Simulation summary

With HSE12, we obtain for a neutral Pt vacancy (V_Pt) in W3Ru3Pt2 (Pmmm, no. 47) (32 atoms per supercell) a DOS within ~0.4 eV of EF of 0.429 states/eV per atom.